Computed values

crystal, symmetry, case, theory, remark, result
Ga4InTe7, Pmn21, "neutral Ga-on-Te antisite defect (GaTe) (site 4 of 4), 24-atom cell, from the pure elements", DFT-PBEsol, -, E_f 0.73 eV
tungsten triselenide, Cmcm, -, BEEF-vdW, -, D(E) averaged from about 0.4 eV below to about 0.4 eV above E_F 0.486 states/eV per atom
FeB, Cmcm, "Mg substituting for Fe, 1 in 12", DFT-PBEsol, -, D(E) averaged from about 0.4 eV below to about 0.4 eV above E_F 0.690 states/eV per atom; spin polarisation of the electronic states near the Fermi level -42.13 %; total spin moment m_s of the cell 9.532 μB; highest spin moment of any atom 1.117 μB
SrAl2Ge2O8, P-3, "(10-11) surface, 11.9 Å film", DFT-r2SCAN, -, E_vac − E_VBM 6.18 eV
V3Ti2C4 (001), C2/m, 19.0 Å film, HISS, -, D(E) averaged from about 0.2 eV below to about 0.2 eV above E_F 0.323 states/eV per atom
SnAgY, -, "film with its surfaces parallel to the (10-10) planes, about 8 Å thick, with Zn for the outermost Ag", vdW-DF-C09, -, E_vac − E_F 4.27 eV
GaHfSc2, P4/mmm, -, DFT-PBEsol, -, softest optical mode frequency at q = 0 (negative if unstable) 110.8 1/cm
CsRbH2, Cmmm, "neutral Cs-on-Rb antisite, under +1.2% of biaxial strain in the (110) plane, 32-atom cell, from the pure elements", DFT-PBEsol, -, E_f -0.08 eV
Co2FeW, P4/mmm, -, HSEsol, -, D(E) averaged from about 0.4 eV below to about 0.4 eV above E_F 0.292 states/eV per atom
SnPd2Pt2 (110), C2/m, 10.2 Å film, DFT-HSE06, -, E_vac − E_F 4.74 eV
Ag8Y3, -, "film with its surfaces parallel to the (001) planes, about 11 Å thick ({210} on the underlying cubic axes), with Cu for the outermost Ag", DFT-HSE06, -, E_vac − E_F 3.56 eV
W2SSe2Te, P3m1, "Se-site Br (BrSe) (site 2 of 2), 1 in 8", MACE-MPA-0+D3(BJ) (machine-learned potential), -, energy of substitution 0.52 eV
MnKTe2 (100), I-4m2, 8.5 Å film, DFT-PBEsol, -, average nearest-neighbor distance 2.817 Å; geometric slab thickness excluding atomic radii 7.469 Å; min. internuclear distance 2.495 Å
AlLa6Sb2, P-62m, -, DFT-PBEsol, -, calculated VBM–CBM gap 0.00 eV
SnSrLi2Se4 (100), I-42m, 7.0 Å film, PET-MAD-S 1.6+D3(BJ) (machine-learned potential), -, surface energy 0.43 J/m²
PbGe3Se4, Pm, -, HISS+SOC, doubtful: it includes the strain energy of another functional's geometry, mixing enthalpy with respect to R-3m GeSe and R-3m PbSe 28.40 meV per atom